Formula  System  Theory  Atomic spin population (Voronoi partitioning) [electrons]  s-orbital spin population in the atom's PAW sphere [electrons]  p contribution to the site's PAW-sphere spin magnetisation [electrons]  d contribution to the site's PAW-sphere spin magnetisation [electrons]
elemental silicon  nickel at a substitutional site, charge -2, spin 1, about C3v symmetry, nucleus: Si with 4 Si at 2.36 to 2.37 Å, 3.8 Å from the atom with the most spin, mean of 6 alike  hybrid DFT (HSE06)  0.032  0.003  0.006  0.003